First-principles data

crystal & system & theory & remark & isotropic part of the ²⁹Si hyperfine tensor [MHz] & b(²⁹Si) (A∥ = a + 2b) [MHz] \\
\hline
Si & interstitial Ta (Ta$_{i}$), charge +2, spin 3/2, about Td symmetry, nucleus: Si with 4 Si at 2.35 to 2.44 Å and 1 Ta at 2.79 Å, 2.79 Å from the atom with the most spin, mean of 6 alike & PBEsol on HSE06 geometries & sensitive to the k-mesh; the isotropic part lacks core polarization & -1.53 & -3.17 \\